DFT results

Compound	Space group	Theory	Remark	Result
Sr₂ZnHfS₅	Cmc2₁	r2SCAN meta-GGA	signs depend on the cell's orientation	d15 coefficient 2.8 pC/N; d24 coefficient -2.1 pC/N; d31 coefficient -0.5 pC/N; d32 coefficient -1.3 pC/N; d33 coefficient 8.6 pC/N
La₃Y₁₃O₂₄	P1	r2SCAN meta-GGA	signs depend on the cell's orientation	d21 coefficient -0.1 pC/N; d22 coefficient 0.5 pC/N; d23 coefficient 0.0 pC/N; d24 coefficient -0.5 pC/N; d25 coefficient -0.3 pC/N; d26 coefficient 0.0 pC/N